| Crystal | Case | Functional | Remark | Total energy minus that of the AbBcA BcCaB stacking [meV per unit cell] | Spacing of the atomic planes bounding the van der Waals gap [angstrom] | Potential step (top vacuum minus bottom vacuum) [mV] | Interlayer shear frequency ω_S in the rigid-layer model [1/cm] | out-of-plane rigid-layer mode frequency [1/cm] |
|---|---|---|---|---|---|---|---|---|
| a bilayer of α-In2Se3-type Ga2Te3 (fourfold side down) in AbBcA CaAbC stacking | sites lettered from the bottom, anions in capitals | DFT-LDA | not checked against measurements; rough, as the gap is nearly or fully closed; a layer's own planes slip at some shifts, so it may keep its form only by symmetry | 21.10 | 3.144 | -847.7 | 12.9 | 22.5 |